{"compound": "Mo", "space_group": "Im-3m", "system": "ordered alloy with Mg on 1 of 16 Mo sites, neutral Mo15Mg cell of symmetry Pm-3m, in tension along [100], other stresses relaxed", "method": "r2SCAN", "distance between the Mo-Mo neighbours that the load stretches most (at 12.5% tensile strain) [Å]": 3.659, "distance between the Mo-Mo neighbours that the load stretches most (at 13.6% tensile strain) [Å]": 3.709, "distance between the Mo-Mo neighbours that the load stretches most (at 15% tensile strain) [Å]": 3.773, "distance between the Mo-Mo neighbours that the load stretches most (at 17.5% tensile strain) [Å]": 3.888}
{"compound": "Mo3Al", "space_group": "Pm-3n", "system": "Cr3Si-type crystal, [100] tensile test, cell otherwise free to relax", "method": "r2SCAN", "distance between the Mo-Mo neighbours that the load stretches most (at 12.5% tensile strain) [Å]": 2.782, "distance between the Mo-Mo neighbours that the load stretches most (at 15% tensile strain) [Å]": 2.844, "distance between the Mo-Mo neighbours that the load stretches most (at 17.5% tensile strain) [Å]": 2.906}